Sr-Pd-Cd compound Sr2Pd5Cd5 (space group P-6m2) by SCAN => mean density of states in a window of roughly ±0.4 eV centred on E_F 0.389 states/eV per atom
lithium bismuthate (space group R-3), with the lattice vectors of LiNbO3 by LDA (remark: without LO-TO splitting) => maximum zone-center phonon frequency (no LO-TO splitting) 633 1/cm
MoGeSi (space group I4mm), +1.5% equibiaxial strain in (001) by PBEsol => calculated energy gap 0.00 eV
Rh2NiAgAl12 (space group I4/mmm), at 8 GPa by PBE => mean density of states in a window of roughly ±0.4 eV centred on E_F 0.332 states/eV per atom